Simulation summary

MgCd3F8 (Immm) by HSE06+BSE -> exciton binding energy (lowest direct state) 1.181 eV, refractive index n at 589 nm with electron-hole interaction 1.594